hybrid DFT (HSE06) predicts that Ti on Ga's site in beta-Ga2O3 (space group C2/m) (on the Ga site with 6 O neighbours at a mean 2.00 Å, net spin 0 μB at charge +1 and 1 μB at charge 0) has an offset ΔQ of the potential energy curve minima for charge states +1 and 0 of 1.56 amu^½ Å and a largest atom displacement on changing charge state, +1/0 of 0.12 Å.

LAK with a full core hole on r²SCAN geometries gives an O atom (neighbours Ga at 1.81 Å (which has 4 O), Ga at 1.95 Å (5 O), In at 2.22 Å (6 O); 2.66 Å from the defect) at an O vacancy (charge 0; the missing O was bonded to 1 In and 3 Ga; nearest metals Ga at 1.6 Å, Ga at 1.7 Å, Ga at 2.3 Å, In at 2.7 Å and Ga at 3.2 Å) in amorphous indium gallium oxide with an atomic In:Ga ratio of 1:2 (remark: such values missed their lab check; a learned potential made the glass) a ΔE_onset (O K-edge XAS, relative to the same atom without the defect) of -0.59 eV and an O K-edge NEXAFS centroid shift referenced to the same atom without the defect of -0.18 eV.